[DFT (r2SCAN)] Zr6C3O2 (C2/m), V_C (q = 0) (site 1 of 2), cell size N_atoms = 33: mean outward shift of the defect site's first shell of neighbours = 0.057 Å, largest shift of a host atom = 0.066 Å
[DFT (r2SCAN)] Ru2CuZn9 (P4/mmm), neutral Ru-on-Zn antisite (site 3 of 4), 48-atom cell: mean outward shift of the defect site's first shell of neighbours = 0.000 Å, largest shift of a host atom = 0.116 Å
[DFT (r2SCAN)] Sn2SSe2Te (C2/m), V_Se (q = 0), cell size N_atoms = 24: mean outward shift of the defect site's first shell of neighbours = 0.129 Å, largest shift of a host atom = 0.509 Å
[DFT (r2SCAN)] TiMo6Co (C2/m), neutral Ti-on-Mo antisite (next to 3 Co, 10 Mo and 1 Ti), 24-atom cell: mean outward shift of the defect site's first shell of neighbours = 0.002 Å, largest shift of a host atom = 0.029 Å
[DFT (r2SCAN)] Ga3PAs2 (P3m1), neutral P-on-Ga antisite (site 2 of 6), 36-atom cell: mean outward shift of the defect site's first shell of neighbours = 0.029 Å, largest shift of a host atom = 0.148 Å
[DFT (r2SCAN)] hexagonal antiperovskite NaBa3N, V_N (q = 0), cell size N_atoms = 30: mean outward shift of the defect site's first shell of neighbours = 0.244 Å, largest shift of a host atom = 0.252 Å
[hybrid DFT (HSE06)] La3LuO6 (R-3), La_Lu (q = 0) (site 1 of 2), cell size N_atoms = 40: mean outward shift of the defect site's first shell of neighbours = 0.137 Å, largest shift of a host atom = 0.156 Å
[DFT (r2SCAN)] BaPdGeSi2 (I4mm), Pd_Si (q = 0), cell size N_atoms = 45: mean outward shift of the defect site's first shell of neighbours = 0.083 Å, largest shift of a host atom = 0.208 Å
[DFT (r2SCAN)] ordered In0.4Al0.6Sb (I-4m2), V_In (q = 0), cell size N_atoms = 30: mean outward shift of the defect site's first shell of neighbours = -0.300 Å, largest shift of a host atom = 0.318 Å
[DFT (r2SCAN)] SnSi5 (P3m1), neutral Si-on-Sn antisite (site 1 of 2), 36-atom cell: mean outward shift of the defect site's first shell of neighbours = -0.183 Å, largest shift of a host atom = 0.232 Å
[DFT (PBEsol)] GeSi3 (Cmcm), neutral Si-on-Ge antisite, under +2.4% of biaxial strain in the (010) plane, 32-atom cell: mean outward shift of the defect site's first shell of neighbours = -0.037 Å, largest shift of a host atom = 0.039 Å
[DFT (r2SCAN)] Au3Cu5 (Cmmm), neutral Cu-on-Au antisite (next to 4 Au and 8 Cu), 32-atom cell: mean outward shift of the defect site's first shell of neighbours = -0.065 Å, largest shift of a host atom = 0.082 Å
[DFT (r2SCAN)] In4Ga3AlSb8 (Cm), In_Ga (q = 0) (site 3 of 3), cell size N_atoms = 32: mean outward shift of the defect site's first shell of neighbours = 0.115 Å, largest shift of a host atom = 0.152 Å
[hybrid DFT (HSE06)] BaGe3Se4 (Pm), V_Se (q = 0) (site 4 of 4), cell size N_atoms = 32: mean outward shift of the defect site's first shell of neighbours = -0.379 Å, largest shift of a host atom = 0.593 Å
[DFT (r2SCAN)] MgCd4Zn3S8 (Pm), V_S (q = 0) (site 3 of 8), cell size N_atoms = 32: mean outward shift of the defect site's first shell of neighbours = -0.150 Å, largest shift of a host atom = 0.837 Å
[DFT (r2SCAN)] Sc6PTe3Se2 (C2/m), V_Te (q = 0) (site 1 of 2), cell size N_atoms = 36: mean outward shift of the defect site's first shell of neighbours = -0.015 Å, largest shift of a host atom = 0.049 Å
[hybrid DFT (HSE06)] Cd2GeSe4 (I-42m), V_Se (q = 0), cell size N_atoms = 35: mean outward shift of the defect site's first shell of neighbours = -0.074 Å, largest shift of a host atom = 0.706 Å
[DFT (r2SCAN)] Mo2AlN (P63/mmc), Al_Mo (q = 0), cell size N_atoms = 32: mean outward shift of the defect site's first shell of neighbours = 0.008 Å, largest shift of a host atom = 0.049 Å
[DFT (PBEsol)] CuIn2Sn2 (C2/c), V_Cu (q = 0), cell size N_atoms = 30: mean outward shift of the defect site's first shell of neighbours = -0.075 Å, largest shift of a host atom = 0.129 Å
[DFT (PBEsol)] Pb3Sn2HgTe6 (Pm), neutral Sn vacancy (site 1 of 2), 24-atom cell: mean outward shift of the defect site's first shell of neighbours = 0.024 Å, largest shift of a host atom = 0.183 Å
[DFT (PBEsol)] HfFe5B2 (Immm), V_Fe (q = 0) (10-fold site), cell size N_atoms = 24: mean outward shift of the defect site's first shell of neighbours = -0.028 Å, largest shift of a host atom = 0.034 Å
[DFT (r2SCAN)] LaPt5Sb (P-1), V_Sb (q = 0), cell size N_atoms = 42: mean outward shift of the defect site's first shell of neighbours = 0.120 Å, largest shift of a host atom = 0.372 Å
[DFT (r2SCAN)] LaRhAl5 (P4/mmm), neutral La vacancy, 28-atom cell: mean outward shift of the defect site's first shell of neighbours = -0.153 Å, largest shift of a host atom = 0.199 Å
[DFT (r2SCAN)] Al7P6Sb (R3), neutral P-on-Sb antisite, 56-atom cell: mean outward shift of the defect site's first shell of neighbours = -0.200 Å, largest shift of a host atom = 0.203 Å